At the HSE06-D3(BJ)//r²SCAN+rVV10 level, the reaction AsH2C(CH3)3(g) + Cl* → AsHC(CH3)3* + HCl(g) (exchange with a surface group; the molecule's H atom bonds to the surface group's Cl atom, and the rest of the molecule stays on the surface) at a surface Ga atom on otherwise bare GaAs(110) (H adsorbed on a neighbouring As atom, 1.35 nm² slab cell) (remark: not checked against measurements) shows an adsorption energy before reaction (negative if bound) of -1.30 eV and a net reaction energy including product desorption, from separated reactants to separated products of 0.61 eV.

According to rev-vdW-DF2//r²SCAN+rVV10, the etch step (*N)2(*NH)Si(OCH3) + HCl(g) → (*N)2(*NH)SiCl + CH3OH(g) (HCl replacing OCH3) on (0001)-oriented β-Si3N4 covered by NH2 and NH species at respective areal densities of 6.0 and 6.0 per nm² (in-plane cell area of 1.50 nm²) (remark: not checked against measurements; a proton is already shared or passed in the adsorbed state) has a reactant adsorption energy (negative if bound) of -1.01 eV.

At the HSE06-D3(BJ)//r²SCAN+rVV10 level, the etch step (*Ge)2(*GeH)GeBr + Br2(g) → (*Ge)2GeBr2 + *GeHBr (Br2 breaking the Ge-Ge dimer bond) on (100) germanium with a 2×1 dimer reconstruction and every dimer atom singly H-terminated (in-plane cell area of 1.28 nm²) (remark: not checked against measurements) shows a reactant adsorption energy (negative if bound) of -0.49 eV and an energy of reaction (infinitely separated reactants to product) of -2.36 eV.

At the RPBE//r²SCAN+rVV10 level, the etch step (*O)3Si(CH3) + Cl(g) → (*O)3Si(CH2•) + HCl(g) (Cl• taking H) on (101) surface of α-cristobalite SiO2 with a single-silanol density of 4.9 nm⁻² (in-plane cell area of 1.63 nm²) (remark: not checked against measurements; without the halogen atom's spin-orbit coupling) shows a reactant adsorption energy (negative if bound) of -0.17 eV and a reaction energy ΔEr (free reactants → free products) of -0.03 eV.

According to ωB97M-V//r²SCAN+rVV10 with a CCSD(T) cluster correction, the reaction N-H* + SiH2Cl2 → N-SiH2Cl* + HCl (first ligand exchange) on Si(100)-2×1 covered by NH2 and H (one each per dimer), same-side NH2 arrangement along the dimer row (surface supercell of 1.18 nm²) (remark: not checked against measurements) has an adsorption energy before reaction (negative if bound) of -0.45 eV.

According to rev-vdW-DF2//r²SCAN+rVV10, the reaction H2O(g) → OH* + H* (dissociative adsorption; OH goes to the Ge atom and H to the Sn atom) at the two atoms of one dimer (bare Ge and bare Sn) on clean (001) surface of germanium with 2×1 periodicity (surface supercell of 2.56 nm²) (remark: not checked against measurements) has an adsorption energy before reaction (negative if bound) of -0.51 eV and an E_rxn (product vs. separated reactants) of -0.52 eV.

At the r²SCAN+rVV10 level, the etch step CH3F(g) → CH3 (on 3 Ta) + F (on 3 Ta) (CH3F breaking its C-F bond) on bare Ta(110) (1.23 nm² cell) (remark: not checked against measurements) shows an adsorption energy before reaction (negative if bound) of -0.46 eV and a product energy with respect to the separated reactants of -3.90 eV.

At the rev-vdW-DF2//r²SCAN+rVV10 level, the etch step (*Si)GeCl3 + Cl(g) → *Si• + GeCl4(g) (Cl• breaking the last Ge-Si back bond, from the Ge side; once the site has reacted with 2 Cl2) on Si0.5Ge0.5(100)-2×1 capped with one Cl per dimer atom (initial bond lengths at one Ge site: Ge–Cl 2.17, 2.17, 2.17 Å, Ge–Si 2.52 Å, cell area 1.22 nm²) (remark: not checked against measurements; includes the strain of a crowded layer; one random arrangement of the alloy; without the halogen atom's spin-orbit coupling) shows an adsorption energy before reaction (negative if bound) of -0.46 eV and a reaction energy ΔE = E(separated products) − E(separated reactants) of -3.19 eV.

At the r²SCAN+rVV10 level, the reaction N2H4(g) → NH2* + NH2* (dissociative adsorption; NH2 goes to the Ga atom and NH2 to the N atom) at two top atoms that face each other across a trough (bare Ga and bare N) on clean (10-10) surface of GaN (surface supercell of 1.32 nm²) (remark: not checked against measurements) shows an adsorption energy before reaction (negative if bound) of -2.18 eV and an E_rxn (product vs. separated reactants) of -1.70 eV.

At the RPBE//r²SCAN+rVV10 level, the reaction H2(g) + CH3* → H* + CH4(g) (exchange with a surface group; the molecule's H atom bonds to the surface group's C atom, and the rest of the molecule stays on the surface) at a surface In atom at the trench's edge on otherwise clean InAs(001)-β2(2×4) (a neighbouring As bears H, 2.96 nm² cell) (remark: not checked against measurements) shows an adsorption energy before reaction (negative if bound) of 0.06 eV, a net reaction energy including product desorption, from separated reactants to separated products of -0.07 eV, a reaction energy at the most stable site found, from separated reactants to separated products of -0.48 eV, a reaction energy from separated reactants to adsorbed products, before desorption of 0.05 eV and a desorption energy of the gas-phase product of -0.12 eV.

According to RPBE//r²SCAN+rVV10, the reaction B(C2H5)3(g) + NH2* → NH(B(C2H5)2)* + C2H6(g) (exchange with a surface group; the two bonds swap partners) at a surface In atom on otherwise hydrogen-covered InN(0001) surface (fractional H surface coverage 0.75, In-H at a neighbouring site, slab supercell with 1.30 nm² surface area per side) (remark: not checked against measurements; the surface rearranged as it relaxed) has an adsorption energy before reaction (negative if bound) of 0.20 eV, a net reaction energy including product desorption, from separated reactants to separated products of -0.44 eV, a reaction energy from separated reactants to adsorbed products, before desorption of -0.29 eV and a desorption energy of the gas-phase product of -0.15 eV.

At the HSE06-D3(BJ)//r²SCAN+rVV10 level, the ligand transfer F* + AlCl(CH3)2 → CH3* + AlFCl(CH3), which hands CH3 to a top Zr atom (originally bonded to 6 F) on ZrF4(-111) in the β phase (cell area 1.80 nm²) (remark: not checked against measurements) shows an adsorption energy before reaction (negative if bound) of -1.27 eV, a reaction energy ΔE = E(separated products) − E(separated reactants) of 0.50 eV, a reaction energy from the separated reactants to the adsorbed products, before desorption of -1.17 eV and a desorption energy of the volatile product of 1.67 eV.

At the RPBE//r²SCAN+rVV10 level, the ligand transfer F* + BFCl2 → Cl* + BF2Cl, which hands Cl to a top Zn atom (originally bonded to 4 F and 1 O) on fluorine-passivated wurtzite ZnO(10-10) with 11.9 fluorine atoms per nm² (cell area 1.34 nm²) (remark: not checked against measurements; the surface is metastable, as it has a lower form) shows an adsorption energy before reaction (negative if bound) of 0.08 eV, a reaction energy ΔE = E(separated products) − E(separated reactants) of -0.97 eV, a reaction energy from the separated reactants to the adsorbed products, before desorption of -0.79 eV and a desorption energy of the volatile product of -0.19 eV.

According to rev-vdW-DF2//r²SCAN+rVV10, the etch step SF4(g) → F (on 3 La) + SF3 (on 2 La and 1 O), with the surface's La-O formed (SF4 breaking its S-F bond) on adsorbate-free hexagonal La2O3(0001) (in-plane cell area of 1.20 nm²) (remark: not checked against measurements; the adsorbed state is a chemically bound adduct; the path starts from an adduct) has a reactant adsorption energy (negative if bound) of -1.35 eV.

According to HSE06-D3(BJ)//r²SCAN+rVV10, the ligand transfer O* + SF4 → O-SF3* + F*, which hands F to a top Ti atom (originally bonded to 5 O) on pristine rutile TiO2(110) (cell area 1.15 nm²) (remark: not checked against measurements; sensitive to the slab's thickness) has an adsorption energy before reaction (negative if bound) of -0.77 eV and a product energy with respect to the separated reactants of -1.53 eV.

According to rev-vdW-DF2//r²SCAN+rVV10, the ligand transfer F* + SiCl4 → Cl* + SiFCl3, which hands Cl to the added Ga atom (originally bonded to 6 F) on GaF3(01-12) surface with one added formula unit of GaF3 (cell area 2.01 nm²) (remark: not checked against measurements) has an adsorption energy before reaction (negative if bound) of -0.52 eV, a reaction energy from the separated reactants to the adsorbed products, before desorption of -0.13 eV and a reaction energy with the surface in its lowest-energy configuration found, separated reactants to separated products of -0.82 eV.